DFT results

r2SCAN+rVV10 run on InRu2Al3 (space group P4/mmm) finished: volume = 15.0 Å³ per atom
HSE06 run on SrVF6 (space group R-3m), +1% biaxial strain in the (11-20) plane finished: volume = 13.0 Å³ per atom
PBEsol run on SrSnS3 (space group Pnma) finished: volume = 23.3 Å³ per atom
LDA run on Mo2NiAl3 (space group R-3m) finished: volume = 13.3 Å³ per atom